Calculated properties

PBEsol on HSE06 geometries gives the Nb_Hf–S_O pair in monoclinic hafnium dioxide (charge 0, spin 1/2, on the O site with 3 Hf at a mean 2.08 Å, about C1 symmetry, nucleus: Nb with 6 O at 2.09 to 2.23 Å and 1 S at 2.31 Å, part of the defect and with the most spin) a net spin on the atom (in its Voronoi cell) of 0.658 electrons.